Relaxed structures from a DFT study of the reaction NbF5* → NbF4* + F* on Si-terminated NbSi2(10-12) precovered with 5.2 I per nm²

They can include metastable forms and reference structures, such as a clean host or a free molecule. Learned potentials proposed many of the starting structures, and made any amorphous part.

A slab (I8Nb27Si60), relaxed in rev-vdW-DF2 with the first 45 atoms held:
95
Lattice="14.3393 0 0 -4.658 10.7008 0 0 0 27.5" pbc="T T F"
Si 10.837 1.617 6
Si 6.56 2.243 6.037
Si -0.275 5.184 6
Si 9.787 5.81 6.037
Si 2.952 8.751 6
Si -1.325 9.377 6.037
Si 13.782 0.504 6.487
Si 2.67 4.071 6.487
Si 5.897 7.638 6.487
Nb 8.364 0.541 6.881
Si 4.105 1.081 6.863
Nb 11.592 4.108 6.881
Si 7.332 4.648 6.863
Nb 0.479 7.674 6.881
Si 10.559 8.215 6.863
Nb 0.284 2.986 7.313
Nb 3.511 6.553 7.313
Nb 6.738 10.12 7.313
Nb 1.702 0.082 7.744
Nb 4.929 3.648 7.744
Nb 8.156 7.215 7.744
Si 9.119 3.031 7.763
Si -1.993 6.598 7.763
Si 1.234 10.165 7.763
Si 12.238 1.901 8.138
Si 1.126 5.468 8.138
Si 4.353 9.035 8.138
Si 6.803 2.023 8.588
Si 2.526 2.649 8.626
Si 10.03 5.59 8.588
Si 5.753 6.216 8.626
Si -1.082 9.157 8.588
Si 8.981 9.783 8.626
Si 9.748 0.911 9.076
Si -1.364 4.478 9.076
Si 1.863 8.045 9.076
Nb 4.331 0.947 9.47
Si 0.071 1.487 9.451
Nb 7.558 4.514 9.47
Si 3.298 5.054 9.451
Nb 10.785 8.081 9.47
Si 6.525 8.621 9.451
Nb 10.589 3.393 9.901
Nb -0.523 6.96 9.901
Nb 2.704 10.526 9.901
Nb 12.008 0.494 10.281
Si 5.093 3.433 10.326
Nb 0.903 4.073 10.286
Si 8.323 7.001 10.323
Nb 4.127 7.636 10.287
Si -2.787 10.566 10.322
Si 8.221 2.297 10.706
Si 11.453 5.858 10.708
Si 0.34 9.433 10.703
Si 12.831 3.05 11.125
Si 1.726 6.637 11.148
Si 4.952 10.201 11.147
Si 2.686 2.41 11.238
Si 5.915 5.978 11.241
Si 9.142 9.546 11.24
Si 5.735 1.31 11.749
Si 8.953 4.879 11.743
Si -2.145 8.444 11.742
Nb 0.279 1.381 11.999
Nb 3.503 4.955 11.992
Nb 6.731 8.522 11.993
Si 10.482 1.861 12.181
Si -0.623 5.429 12.185
Si 2.588 8.991 12.175
Nb 3.353 0.206 12.435
Nb 6.575 3.774 12.442
Nb 9.806 7.343 12.438
Nb 8.004 0.811 12.841
Nb 0.122 7.951 12.838
Si 12.246 0.314 12.911
Si 1.181 3.935 12.908
Nb 11.213 4.398 12.867
Si 4.385 7.492 12.909
Si 4.209 2.753 13.111
Si 7.444 6.327 13.111
Si -3.653 9.882 13.1
Si -1.182 2.87 13.53
Si 8.905 3.105 13.515
Si -2.197 6.698 13.515
Si 1.025 10.252 13.514
Si 2.133 6.47 13.736
Si 5.299 9.973 13.735
I 3.131 1.506 15.125
I 6.375 5.096 15.108
I 9.622 8.657 15.118
I 6.925 0.462 15.559
I 10.123 4.041 15.588
I -0.943 7.611 15.561
I 2.551 5.833 16.173
I 5.759 9.364 16.174
